Simulation summary

compound	space group	case	theory	remark	result
Ru_4 on O-terminated TiN(111), O filling every site of the next N layer	-	lowest-energy structure found, unreacted with the surface	PBEsol	the same calculation in r2SCAN+rVV10 missed its lab check; an idealized termination	energy gain per atom on clustering of isolated adatoms (positive if clustering is favourable) 0.87 eV; energy required to detach a single atom from the cluster onto the bare surface as an isolated adatom 2.98 eV; formation energy per atom relative to the bulk metal 3.18 eV; average binding energy per atom of the supported cluster, free-atom reference (positive = bound) 4.58 eV
isolated neutral Ca–Te diatomic system	-	ΔE = E_pair − ΣE_atom, lowest electronic state identified	scalar-relativistic r²SCAN	not checked against measurements	interatomic potential energy U(r) at r = 0.6 Å 1035.1 eV; interatomic potential energy U(r) at r = 0.7 Å 614.7 eV; interatomic potential energy U(r) at r = 0.8 Å 390.0 eV; interatomic potential energy U(r) at r = 0.9 Å 259.2 eV; interatomic potential energy U(r) at r = 1 Å 177.1 eV; interatomic potential energy U(r) at r = 1.1 Å 122.0 eV
asymmetric Σ3 (22-1)/(001) tilt boundary about [1-10] in rock-salt-structured MgO	-	-	r2SCAN	not checked against measurements	work of separation 1.20 J/m^2
monoclinic zirconium oxide	-	substitutional W impurity at the Zr site (W_Zr), total magnetic moment 2 μB for q = 0 and 3 μB for q = -1	r2SCAN	such energies were too low in their lab check	vertical optical ionization energy, electron to the conduction band, initial charge state -1 1.23 eV
F on O's site in amorphous In-Zn oxide (In:Zn = 1:2)	-	at an O site originally bonded to Zn at 1.96 Å, Zn at 2.03 Å, In at 2.06 Å, In at 2.46 Å, Fermi level at the conduction band minimum, against ½F2 and ½O2	r2SCAN	a learned potential made the glass; not checked against measurements; one site in one model	defect formation energy, q = +1 -1.58 eV
zinc-blende InAs	F-43m	interstitial N, with the pure elements as reservoirs	r²SCAN+rVV10 with HSE06 band edges	a lower state may be missing; not checked against measurements	E_form (EF at midgap) 2.88 eV; favoured charge state with the Fermi energy at the middle of the band gap 1 e
unsupported 2-cation-layer HfO2 (101) slab cleaved from the tetragonal P42/nmc phase	-	3.6 × 3.6 × 5.2 Å cell setting, bare surfaces, lateral lattice parameters relaxed, areas from the unrelaxed slab	HSE06 on r²SCAN+rVV10 geometries	not checked against measurements	relative energy of the parent bulk polymorph, referenced to bulk monoclinic P21/c 154.7 meV per cation
amorphous Al2O3 surface bearing 7.2 OH groups per nm²	-	SiCl4 adsorbed, in-plane cell area 1.11 nm²	HSE06-D3(BJ)//r²SCAN+rVV10	not checked against measurements; includes a surface proton's move; one patch of a glass that a learned potential made; the slab has a lower form	E_ads of the molecule (negative = bound) -1.06 eV
clean (111) surface of iridium	-	reacted SOCl2 (split into OS (on Ir) and 2 × Cl (on Ir)), 0.98 nm⁻² coverage	r²SCAN on r²SCAN+rVV10 geometries	other products may be lower	adsorbate-modified work function 5.30 eV
NiCl2 in its bulk form	R-3m	etch reaction NiCl2(s) + H2O(g) → NiCl(OH)(g) + HCl(g)	ωB97M-V//r²SCAN+rVV10	only r2SCAN+rVV10 has a lab check's verdict	overall reaction energy, normalized per atom removed 3.44 eV
adsorption layer of N(CH3)2 on the (021) facet of TiSi2 (C49 phase, silicon termination, cell edges a < c < b)	-	slab cell with a surface area of 1.36 nm²	rev-vdW-DF2	not checked against measurements	ΔEf per adsorbate at θ = 0.7 nm⁻² (ref. CH4(g), NH3(g), H2(g)) 0.66 eV; ΔEf per adsorbate at θ = 1.5 nm⁻² (ref. CH4(g), NH3(g), H2(g)) 0.69 eV; ΔEf per adsorbate at θ = 2.2 nm⁻² (ref. CH4(g), NH3(g), H2(g)) 0.88 eV; ΔEf per adsorbate at θ = 2.9 nm⁻² (ref. CH4(g), NH3(g), H2(g)) 0.98 eV; ΔEf per adsorbate at θ = 3.7 nm⁻² (ref. CH4(g), NH3(g), H2(g)) 1.08 eV; ΔEf per adsorbate at θ = 4.4 nm⁻² (ref. CH4(g), NH3(g), H2(g)) 1.17 eV
the aqueous equilibrium [VO(O2)(OH)2]⁻ ⇌ [VO2(O2)(OH)]²⁻ + H⁺	-	ligand, in any protonation state: peroxide	r²SCAN-D4/SMD//B3LYP-D4 with 12 explicit outer waters	the same calculation in ωB97M-V/SMD missed its lab check; the method's mean absolute error on like measurements is 2.6 log units	acidity constant pK_a at 25 °C 4.7
reaction [In(H2O)6]³⁺ + N2H4 ⇌ [In(N2H5)(OH)(H2O)4]³⁺ + H2O in aqueous solution	-	ligand, in any protonation state: hydrazine	PBE0-D3(BJ)/SMD//B3LYP-D4 with no outer waters	the same calculation in ωB97M-V/SMD missed its lab check; the method's mean absolute error on like measurements is 8.8 log units	base-10 logarithm of the binding constant K at 25 °C 6.6
Ru(cyclo-C(CHCH3)CHCHCHCHCH)(CH2CHCHCH2)(ads) on Ru(10-11)	-	-	r²SCAN+rVV10//rev-vdW-DF2	the same calculation in rev-vdW-DF2 missed its lab check; a bond is so stretched that an adsorbate may be little more than its pieces	formation energy E_f with respect to solid ruthenium and gaseous CH4 and H2 9.01 eV
silicon	Fd-3m	Si-site Sn at the (111) ISF, q = 0	r²SCAN (VASP)	-	relaxation volume Ω_rel in the bulk-like region distant from the fault 11.6 Å3
reactant complex of the gas-phase ligand exchange TiCpCl3 + AlH3 → TiHCpCl2 + AlH2Cl	-	2S+1 = 1	r²SCAN-D4//ωB97X-D3(BJ)	not checked against measurements	enthalpy change from the free reactants at 298 K -49.7 kJ/mol
gaseous Ta(NEt2)	-	name: (diethylamido)tantalum	CCSD(T)//ωB97X-D3(BJ)	not checked against measurements	vertical electron affinity EA_v 0.20 eV; EA_adiab 0.29 eV; anion VDE 0.35 eV
reaction of the Cl⁻ anion with WO2(OH)–OWO2OH (model compound for WO3) that cleaves the W–O linkage in water	-	1 M etchant, 3 extra explicit solvent waters, competing path to the lowest found, bond from metal to incoming group forms first	LC-ωPBE-D3(BJ)/SMD//B3LYP-D4	this method missed its lab check; the metal has fewer neighbors than in many solids, so may react far more easily than its film; the metal may hold too few waters; ωB97M-V's barriers on metals are below measured ones; forms with a further bridge, which can be much lower, were left out	overall free-energy barrier ΔG‡ (25 °C, largest climb from the reactants or any earlier minimum) 64.1 kJ/mol
dissociative ionization of gas-phase GeBr2I by electron impact to give GeBr2⁺ + I + 2e⁻	-	-	CCSD(T)//ωB97X-D3(BJ)	not checked against measurements	minimum energy thermochemically required for the reaction at 0 K 10.47 eV
O vacancy with added 2 F near the interface of SiO2 on the polar faces of 4H-SiC	-	0.9 Å from interface 1 on the amorphous SiO2 side, Si-face (0001) 4H-SiC/SiO2 interface	HSE06	one site in one model	total spin magnetization in charge state 0 0.00 Bohr magnetons
gaseous InMe(SMe)	-	name: (methanethiolato)(methyl)indium	binary-encounter-Bethe (BEB) theory on Hartree-Fock orbitals with an ωB97M-V threshold	not checked against measurements	total electron-impact ionization cross section Q_ion(50 eV) 13.8 Å²; total electron-impact ionization cross section Q_ion(70 eV) 14.2 Å²; total electron-impact ionization cross section Q_ion(100 eV) 13.5 Å²; total electron-impact ionization cross section Q_ion(200 eV) 10.6 Å²; total electron-impact ionization cross section Q_ion(500 eV) 6.22 Å²; total electron-impact ionization cross section Q_ion(1000 eV) 3.79 Å²
hydrogen interstitial (H_i) in the vicinity of the bixbyite In2O3(001)–amorphous Al2O3 interface	-	7.3 Å into the bixbyite In2O3 from interface 1, bonded to 1 O at charge +1, bonded to 2 In at charge -1	HSE06	one site in one model; its depth differs with its charge; this method missed its lab check	effective Hubbard correlation energy U of the defect at charge 0 -3.15 eV
coincidence interface of Ir(111) with N-terminated wurtzite AlN(000-1)	-	periodic interface cell with 4:3 surface cells, 30° between the lattices, AlN strain 1% × 1%	r2SCAN	an idealized interface	smallest cross-interface Ir-Al distance 3.00 angstrom; smallest cross-interface Ir-N distance 2.09 angstrom
isolated neutral Cl–Hf diatomic system	-	lowest state found, a positive value means Hf is the positive end of the dipole	scalar-relativistic r²SCAN	-	net electric dipole at a pair distance of 1.3 Å -0.03 D; net electric dipole at a pair distance of 1.4 Å 0.37 D; net electric dipole at a pair distance of 1.5 Å 0.48 D; net electric dipole at a pair distance of 1.6 Å 0.43 D; net electric dipole at a pair distance of 1.8 Å 0.26 D; net electric dipole at a pair distance of 2 Å 0.41 D
a-InZnO (In:Zn = 2:1)	-	In atom (neighbours O at 2.08, 2.10, 2.10, 2.14 and 2.33 Å; nearest metal Zn at 3.13 Å; 2.52 Å from the defect) at an O vacancy (charge +1; the missing O was bonded to 4 In; nearest metals In at 1.7 Å, In at 2.4 Å, In at 2.5 Å, In at 2.8 Å and Zn at 3.6 Å)	HSE06 on r²SCAN geometries	not checked against measurements; a learned potential made the glass; it may ionize in a larger cell; this method's Ga and In couplings were 30 to 70% too small in two measured radicals; the isotropic part lacks core polarization; this form is never the stable one in HSE06	isotropic hyperfine constant A_iso of ¹¹⁵In 51.9 MHz; smallest-magnitude principal value of the ¹¹⁵In hyperfine tensor 49.2 MHz; intermediate-magnitude principal value of the ¹¹⁵In hyperfine tensor 49.4 MHz; largest-magnitude principal value of the ¹¹⁵In hyperfine tensor 57.1 MHz
LaIr2Si2	P4/nmm	r2SCAN structure	LAK	-	a-axis ρ₀λ figure of merit in the constant-mean-free-path approximation 11.7 ×10⁻¹⁶ Ω m²; ρ₀λ product along c (constant mean free path approximation) 37.2 ×10⁻¹⁶ Ω m²; ρ×λ figure of merit (constant mean free path, from the isotropic average of the conductivity tensor) 15.1 ×10⁻¹⁶ Ω m²
AlCl3 adsorbed on AlN(10-10), with one OH on each top Al and one H on each top N	-	coverage 1.08 per nm², intact	ωB97M-V//r²SCAN+rVV10	not checked against measurements; counts from the monomer, though the vapour can be largely dimers; the surface is metastable, as it has a lower form; a bond of the surface opens	E_ads (negative for stable adsorption) -2.20 eV
strontium palladium silicide (SrPdSi)	P2_13	geometry optimized at the r²SCAN level	PBEsol + Boltzmann transport with a constant mean free path	the same calculation in r2SCAN missed its lab check	295 K Hall concentration (unsigned, from the mean Hall coefficient) 0.550 ×10²² cm⁻³; Hall mobility μH at 295 K per nanometer of mean free path 2.75 cm2/V·s
isolated Ca atom on a suspended pristine 1T-TiS2 monolayer	-	-	RPBE on r²SCAN+rVV10 geometries	the same calculation in r2SCAN+rVV10 missed its lab check	maximum binding energy over all sites, relative to the free atom (positive = bound) 4.12 eV; energy at the penetration transition state, referenced to the free atom -0.18 eV
CH3CH2CH2CH3 adsorbed on W(110)	-	-	RPBE//rev-vdW-DF2	the same calculation in rev-vdW-DF2 missed its lab check	adsorption energy (negative values indicate binding) 0.35 eV; formation energy relative to CH4(g) and H2(g) 2.74 eV
hawleyite (cadmium(II) sulfide)	-	substitutional Hf impurity at the Cd site (Hf_Cd), best-case growth conditions for incorporation, μ_Hf = -2.18 eV and μ_Cd = 0 eV with the elemental standard states as zero	r²SCAN with HSE06 band edges + a hydrogenic model with r²SCAN's band mass	not checked against measurements	formation energy E_f of the defect with charge +1 for a Fermi level at the top of the valence band -0.18 eV; formation energy E_f of the defect with charge 0 for a Fermi level at the top of the valence band 1.90 eV
the aqueous oxidation of the In-As bond of In(OH)2(H2O)-AsH2 (a cluster model of InAs) by HO2⁻	-	3 further explicit waters, etchant at 1 mol/L, multistep oxidation	ωB97M-V/SMD//B3LYP-D4	this method missed its lab check; includes the metal's uptake of water; the metal may hold too few waters	ΔGRC relative to isolated reactants (T = 25 °C) -36.7 kJ/mol; Gibbs energy of the intermediate relative to the separated reactants (with the bond whole and no new group other than water on the metal after the oxidant has split, 25 °C) -283.7 kJ/mol; free energy of the second transition state (In–As bond breaking) relative to the isolated reactants at 25 °C -269.2 kJ/mol; relative free energy of the product complex (PC) at 25 °C, with the sum of the isolated reactants set to zero -305.1 kJ/mol